Computed values

Formula	Space group	Case	Functional	Result	expt.
B20 CoSi	P213	-	MACE-MPA-0 (machine-learned potential)	lowest optical phonon at the zone centre (negative if imaginary) 175.8 cm⁻¹	-
Mg<sub>2</sub>Zn<sub>4</sub>S<sub>3</sub>Te<sub>3</sub>	P3m1	-	HSE06	calculated smallest direct gap 1.394 eV	-
SrCa3O8	P2	-	PBEsol	formation energy -2.03 eV/atom	-
LaLuCu<sub>2</sub>O<sub>2</sub>S<sub>2</sub>	P4mm	-	PBEsol+U	bulk modulus 94 GPa	-
LiZrIrSn	F-43m	-	HSE06	calculated band gap 2.19 eV	-
LaFe2Si2	I4/mmm	-	HSE06	calculated band gap 0.00 eV	-
zinc monoxide	P4<sub>2</sub>/mnm	-	HLE17	calculated smallest direct gap 2.512 eV	ZnO (P63mc): band gap = 3.2 eV (300 K)
Pb4S2SeTe	P4mm	+3% uniaxial strain along [100]	HSE06	calculated band gap 0.41 eV	-